Simulation summary

With AM05, we obtain for monoclinic ordered KTa0.5Nb0.5S3 (Pm) (remark: doubtful: it includes the strain energy of another functional's geometry) a KNbS3–KTaS3 mixing energy (R3m endmembers as reference) of -0.219 meV atom⁻¹.